DFT results

At the PBEsol+DMFT level, V3Ni in Pm-3n, #223 shows a maximum dynamically screened moment of a d shell in the paramagnetic state of 0.290 Bohr magnetons and a highest instantaneous on-site magnetic moment of the d electrons of 1.905 Bohr magnetons.
At the PBEsol+DMFT level, Ti2Nb2GaC3 in P63/mmc shows a maximum dynamically screened moment of a d shell in the paramagnetic state of 0.098 Bohr magnetons and a highest instantaneous on-site magnetic moment of the d electrons of 1.655 Bohr magnetons.
At the PBEsol+DMFT level, an Au-on-Ni substitution (next to 11 Ni and 1 Ta) in TaNi8 in I4/mmm, #139 (site fraction 1/24) shows a maximum dynamically screened moment of a d shell in the paramagnetic state of 0.184 Bohr magnetons and a highest instantaneous on-site magnetic moment of the d electrons of 1.032 Bohr magnetons.
At the PBEsol+DMFT level, the (110) surface of NbNi2Al in P4/mmm, #123 (d_slab = 13.7 Å) shows a maximum dynamically screened moment of a d shell in the paramagnetic state of 0.199 Bohr magnetons, a highest instantaneous on-site magnetic moment of the d electrons of 1.794 Bohr magnetons and a mass enhancement m*/m of 1.256.
At the PBEsol+DMFT level, a Cu-on-Co substitution (16-fold site) in HfCo5 in F-43m, #216 (site fraction 1/20) shows a maximum dynamically screened moment of a d shell in the paramagnetic state of 1.416 Bohr magnetons and a highest instantaneous on-site magnetic moment of the d electrons of 1.787 Bohr magnetons.
At the PBEsol+DMFT level, the (101) surface of VW2Cr3 in P4/mmm, #123 (d_slab = 11.2 Å) shows a maximum dynamically screened moment of a d shell in the paramagnetic state of 0.977 Bohr magnetons, a highest instantaneous on-site magnetic moment of the d electrons of 2.322 Bohr magnetons and a mass enhancement m*/m of 1.351.
According to PBEsol+DMFT, a P-on-S substitution (site 1 of 3) in MoSTe in P3m1, #156 (site fraction 1/12) has a maximum dynamically screened moment of a d shell in the paramagnetic state of 0.033 Bohr magnetons and a highest instantaneous on-site magnetic moment of the d electrons of 1.772 Bohr magnetons.
At the PBEsol+DMFT level, Ti4SnSiN2 in P-6m2 shows a maximum dynamically screened moment of a d shell in the paramagnetic state of 0.123 Bohr magnetons and a highest instantaneous on-site magnetic moment of the d electrons of 1.578 Bohr magnetons.
According to PBEsol+DMFT, a Si-on-O substitution (site 1 of 2) in trirutile Ta2VO6 (site fraction 1/24) (remark: not the ground state) has a maximum dynamically screened moment of a d shell in the paramagnetic state of 2.884 Bohr magnetons and a highest instantaneous on-site magnetic moment of the d electrons of 2.988 Bohr magnetons.
At the PBEsol+DMFT level, the (10-10) surface of Ir5Co in P-62m, #189 (d_slab = 12.1 Å) (remark: not the ground state) shows a maximum dynamically screened moment of a d shell in the paramagnetic state of 0.593 Bohr magnetons, a highest instantaneous on-site magnetic moment of the d electrons of 1.589 Bohr magnetons and a mass enhancement m*/m of 1.236.
According to PBEsol+DMFT, Ru2IrSi3 in P4/mmm, #123 has a maximum dynamically screened moment of a d shell in the paramagnetic state of 0.102 Bohr magnetons, a highest instantaneous on-site magnetic moment of the d electrons of 1.408 Bohr magnetons and a mass enhancement m*/m of 1.041.
According to PBEsol+DMFT, the (001) surface of Ti4O5 in I4/m, #87 (d_slab = 6.2 Å) has a maximum dynamically screened moment of a d shell in the paramagnetic state of 0.260 Bohr magnetons, a highest instantaneous on-site magnetic moment of the d electrons of 1.437 Bohr magnetons and a mass enhancement m*/m of 1.414.